Calculated properties

Task: estimate the PBEsol result for Cu substituting for Pd in PdTeI (space group P42/mmc) (1 in 8).
Answer: substitution energy 0.91 eV

Q: What does PET-OMat-S (machine-learned potential) give for Zr substituting for Ta in L12 TaIr3 (space group Pm-3m) (1 in 8)?
A: The substitution energy is -0.43 eV.

Task: estimate the LDA result for N substituting for As in SC16 GaAs (space group Pa-3) (1 in 16) (remark: doubtful: it includes the strain energy of another functional's geometry).
Answer: substitution energy 0.17 eV

Task: estimate the SOGGA result for a Hf atom occupying a Zr lattice site in ScZrRuFe (space group F-43m, No. 216) (1/8 substitution).
Answer: substitution energy -0.22 eV

Q: What does PBEsol give for Ge substituting for Al (site 1 of 2) in GaAl4As3Sb2 (space group I-4m2) (1 in 20) (remark: doubtful)?
A: The substitution energy is 1.21 eV.

Q: What does HSE06 give for In substituting for Sn (11-fold site) in Sr3Sn5 (space group Cmcm) (1 in 20) (remark: doubtful: it includes the strain energy of another functional's geometry)?
A: The substitution energy is 0.12 eV.

Q: What does PET-OMat-S (machine-learned potential) give for a P atom occupying an As lattice site (5-fold site) in HfZrGe2As2 (space group P4mm, No. 99) (1/8 substitution)?
A: The substitution energy is -0.09 eV.

Task: estimate the LDA result for a Bi atom occupying a Ti lattice site in orthorhombic lanthanum titanium trioxide (space group Pnma, No. 62) (1/8 substitution) (remark: doubtful: it includes the strain energy of another functional's geometry).
Answer: substitution energy 8.17 eV

Q: What does HSE06+D3(BJ) give for a Cl atom occupying a Se lattice site (site 2 of 3) in ZrPt2S3Se3 (space group P3m1, No. 156) (1/12 substitution) (remark: doubtful: it includes the strain energy of another functional's geometry)?
A: The substitution energy is 1.05 eV.

Q: What does PET-MAD-S 1.6 (machine-learned potential) give for an Al atom occupying an As lattice site in SrIr2As2 (space group I4/mmm, No. 139) (1/10 substitution)?
A: The substitution energy is -0.53 eV.

Q: What does OFR2 give for an Ir atom occupying a W lattice site in WAlO4 (space group C2/m, No. 12) (1/6 substitution) (remark: doubtful: it includes the strain energy of another functional's geometry)?
A: The substitution energy is 4.42 eV.

Q: What does r2SCAN+rVV10 give for a Co atom occupying a Cu lattice site in Cu2CrGaO4 (space group C2/m, No. 12) (1/8 substitution) (remark: doubtful: it includes the strain energy of another functional's geometry)?
A: The substitution energy is 0.50 eV.

Task: estimate the HSE06 result for a Cd atom occupying a Cu lattice site in CuSnSb (space group F-43m, No. 216) (1/8 substitution) (remark: doubtful: it includes the strain energy of another functional's geometry).
Answer: substitution energy 0.45 eV

Task: estimate the r2SCAN result for a Ta atom occupying a Zr lattice site in ZrCu2Sn (space group P6_3/mmc, No. 194) (1/8 substitution).
Answer: substitution energy 2.40 eV

Task: estimate the HSE06 result for a Ge atom occupying an Al lattice site (8-fold site) in HfNi4Al3 (space group R-3m, No. 166) (1/12 substitution) (remark: doubtful: it includes the strain energy of another functional's geometry).
Answer: substitution energy 1.09 eV

Q: What does PBEsol give for an Au atom occupying a Zn lattice site (site 2 of 2) in α-zinc orthovanadate (1/6 substitution)?
A: The substitution energy is 4.46 eV.